Calculated properties

## YNiRhGe₂ [P4/nmm, no. 129]
DFT-r2SCAN results
Bader partial charge averaged over Y sites: 1.77 e
Bader partial charge averaged over Ni sites: -0.64 e
Bader partial charge averaged over Rh sites: -0.70 e
Bader partial charge averaged over Ge sites: -0.21 e